With PBE, we obtain for HfZr2TiN4 [C2] a density of 8.434 g/cm^3, an average nearest-neighbour interatomic distance of 2.228 angstrom, a lattice constant a of 6.253 angstrom, a b-axis lattice constant of 10.82 angstrom, a c-axis lattice parameter of 6.240 angstrom and a conventional unit cell angle β of 119.9 °. With PBE+D3(BJ), we obtain for CuCdSi [Fmmm] an average DOS within approximately ±0.2 eV of the Fermi level of 0.330 states/eV per atom. With PBE+U, we obtain for tetragonal VLi2F6 [#136] an atomic volume of 11 Å^3/atom. Calculations on tetragonal dicobalt arsenide [#129] with PBEsol yield a magnetic moment of 0.3 μB per atom. With MACE-MPA-0 (machine-learned potential), we obtain for orthorhombic VBaO2S [#25] (under uniaxial strain of +0.75% in the [010] direction) (remark: doubtful: it relaxed to a cell whose proportions differ from the given one's by over 8%) a strain energy E_s of 0.410 meV per atom and a tension-positive uniaxial stress of 0.943 GPa. Calculations on cubic PbZnAc2 [#225] with LAK (remark: doubtful: it includes the strain energy of another functional's geometry) yield a ΔH_f of -0.4 eV per atom. With PET-OMAD-S (machine-learned potential), we obtain for orthorhombic ordered In0.5Ga0.5P0.5Sb0.5 [#25] an atomic volume of 27 Å^3/atom. Calculations on tetragonal germania with PBE yield a ΔH_f of -1.6 eV per atom. Measurements on it find a formation enthalpy of -138.6 kcal/mol (tetragonal, 298 K). With PET-OMat-S (machine-learned potential), we obtain for trigonal Al3Ga2YN6 [#156] (remark: doubtful: the cell is unstable against strain in DFT) a B_0 of 157 GPa. With r2SCAN, we obtain for monoclinic Al2GaLaSb4 [#8] a ⟨d_NN⟩ (La site, 4-fold coordination) of 3.114 angstrom. Calculations on HfTi4N5 [R-3m] (-0.75% uniaxial strain along [11-20]) with PBE yield an average DOS within approximately ±0.2 eV of the Fermi level of 0.417 states/eV per atom, a strain energy E_s of 0.754 meV per atom and a tension-positive uniaxial stress of -3.151 GPa. Calculations on GaAlN2 [P3m1] (+1% biaxial strain in the (0001) plane, other dimensions held) with HSE06@PBE yield a calculated E_g (direct) of 3.836 eV.